Calculated properties

When the O_P defect (site 2 of 2) in Al2NP (P3m1) (1 in every 8 substituted) is calculated with DFT (LDA) (remark: doubtful), the net magnetic moment of the simulation cell (spin only) is 0.000 μ_B and the maximum local spin moment is 0.000 μ_B.
When the In_Si defect in silicon disulfide (P2_1/c) (x_In = 25%) is calculated with DFT (LDA), the net magnetic moment of the simulation cell (spin only) is 1 μ_B and the maximum local spin moment is 0.237 μ_B.
When the Ta_Nb defect (site 2 of 2) in Nb2MoSe4Te2 (P3m1) (x_Ta = 25%) is calculated with hybrid DFT (HSE06) (remark: doubtful), the net magnetic moment of the simulation cell (spin only) is 3.777 μ_B.
When the neutral v_C defect (2-fold site) in lead squarate (I4_1/amd) (calculated in a cell of 36 atoms) is calculated with DFT (LDA), the net magnetic moment of the simulation cell (spin only) is 2 μ_B and the maximum local spin moment is 1.292 μ_B.
When the neutral H_i defect in CsGeO6I (P312) (calculated in a cell of 27 atoms) is calculated with BLYP, the net magnetic moment of the simulation cell (spin only) is 1 μ_B and the maximum local spin moment is 0.187 μ_B.
When the neutral v_Cl defect (next to 2 Mg and 1 Mn) in MgMn2Cl6 (C2/m) (calculated in a cell of 36 atoms) is calculated with rVV10 (remark: not the ground state), the net magnetic moment of the simulation cell (spin only) is 39 μ_B and the maximum local spin moment is 4.421 μ_B.
We ran DFT (r2SCAN) on the Fe_Si defect in beta-K2SO4-type barium orthosilicate (1 in every 4 substituted) and found that its net magnetic moment of the simulation cell (spin only) is 4 μ_B and its maximum local spin moment is 2.903 μ_B.
When the In_Zn defect (site 2 of 2) in ScZn2BiO6 (R3) (1 in every 8 substituted) is calculated with vdW-DF-cx (remark: doubtful), the net magnetic moment of the simulation cell (spin only) is 0.000 μ_B and the maximum local spin moment is 0.000 μ_B.
We ran DFT (r2SCAN) on the neutral v_Ga defect in Ga2AlBN4 (P-42m) (calculated in a cell of 32 atoms) and found that its net magnetic moment of the simulation cell (spin only) is 3 μ_B and its maximum local spin moment is 0.451 μ_B.
When a substitutional vanadium impurity at the cadmium site in chalcopyrite cadmium germanium phosphide (I-42d) (x_V = 10%) is calculated with r²SCAN+D3(BJ)-ATM, the net magnetic moment of the simulation cell (spin only) is 3 μ_B and the maximum local spin moment is 2.238 μ_B.
We ran r²SCAN+D3(BJ)-ATM on the neutral v_Al defect (next to 1 N) in Al3NP2 (P6_3mc) (calculated in a cell of 48 atoms) (remark: doubtful: the moment doesn't fit the electron count, so bands are partly filled on this k-mesh) and found that its net magnetic moment of the simulation cell (spin only) is 1.213 μ_B and its maximum local spin moment is 0.723 μ_B.
We ran DFT (r2SCAN) on the neutral v_Cd defect (next to 4 Te) in Cd4Zn3Se2Te5 (R3m) (calculated in a cell of 42 atoms) (remark: doubtful) and found that its net magnetic moment of the simulation cell (spin only) is 0.222 μ_B and its maximum local spin moment is 0.045 μ_B.